Computed values

The (110) surface of CaMgYZn (P4mm) (7.6 Å film) was studied in HSE06 (remark: doubtful: it includes the strain energy of another functional's geometry), where its surface energy γ equals 0.82 J m⁻².

Within r²SCAN, As1 In4 P3 (I212121) is found to have a lattice parameter a of 5.960 angstrom, a lattice constant b of 5.961 angstrom and a length of lattice vector c of 23.79 angstrom.

Within HSE06, Cd1 Cs2 Te2 (Ibam) is found to have a ΔH_f of -1.04 eV per atom.

Fe5 Ga3 N1 (I4mm) was studied in PBEsol+DMFT, where its maximum long-time d-shell magnetic moment in the paramagnetic phase equals 1.360 Bohr magnetons and its largest instantaneous d-shell moment m_inst equals 2.075 Bohr magnetons.

A (101)-oriented slab of Ag1 Mg1 Sc4 (thickness ≈ 13 Å, Zr substituted for the outermost Sc) was studied in vdW-DF-C09, where its D(E) averaged from about 0.2 eV below to about 0.2 eV above E_F equals 1.449 states/eV per atom.

Within MEAM (force field), Cu5 Pt7 (C2/m) is found to have a VRH shear modulus G of 47.33 GPa, a Young's modulus (Voigt–Reuss–Hill average) of 131.9 GPa, a ν_H of 0.394, a polycrystalline longitudinal sound velocity of 4.021 km/s, an isotropic aggregate V_S of 1.681 km/s and a Debye temperature from elastic constants of 235.4 K.

Ag substituting for Nb in Nb3S4 (P63/m) (1 in 12) was studied in r2SCAN+rVV10, where its D(E) averaged from about 0.4 eV below to about 0.4 eV above E_F equals 0.371 states/eV per atom.

Within HSE06+D3(BJ), Ag1 Cu1 S6 (C2/m) is found to have a D(E) averaged from about 0.2 eV below to about 0.2 eV above E_F of 0.266 states/eV per atom.

S8 Si3 Zr1 (P-3m1) was studied in rVV10, where its ΔH_f equals -0.77 eV per atom.

Within PBEsol, the (11-20) surface of Ru5Rh (P-6m2) (5.4 Å film) is found to have a surface energy γ of 3.67 J m⁻².

Within r²SCAN, the Cu2 Sb3(10-11) surface (R-3c) (14.0 Å slab) is found to have a D(E) averaged from about 0.2 eV below to about 0.2 eV above E_F of 0.415 states/eV per atom.

Au1 Cu2 Zn1 (I4/mmm) was studied in PET-MAD-S 1.6 (machine-learned potential), where its ΔH_f equals -0.12 eV per atom.